First-principles data

FrAg3S2 (P-3m1) / PET-MAD-S 1.6 (machine-learned potential) (remark: doubtful: it relaxed to a cell whose proportions differ from the given one's by over 8%) / elastic constant C44: 11.83 GPa / Poisson's ratio (Hill average): 0.258 / longitudinal speed of sound in a polycrystal: 2.225 km/s / transverse speed of sound in a polycrystal: 1.272 km/s / elastic Debye temperature: 132.4 K
Rh2NiCu4 (I4/mmm) / r²SCAN+rVV10 / net magnetic moment: 0.21 μB/atom
SrAuAg (P-6m2, hexagonal) / r²SCAN / resistivity times mean free path, ρλ (in the basal plane): 15.53 10⁻¹⁶ Ω m² / resistivity times mean free path, ρλ (along c): 26.39 10⁻¹⁶ Ω m²
Ba2Sr2Ti2Te7Se (P1), at 2 GPa / r²SCAN (remark: without LO-TO splitting) / highest zone-center phonon frequency: 347 cm-1
Ta5Zn (P-62m, hexagonal) / PET-MAD-S 1.6 (machine-learned potential) (remark: without LO-TO splitting) / highest zone-center phonon frequency: 170 cm-1
Ag2Cu3Zn (P4/mmm, tetragonal) / HSE06 / volume: 14.3 Å³/atom
TiMn2S6 (P-3m1, trigonal) / r²SCAN+SOC / net magnetic moment: 0.67 μB/atom
Nb2RuAl3 (R-3m, rhombohedral) / PET-OMAD-S (machine-learned potential) / formation energy: -0.45 eV/atom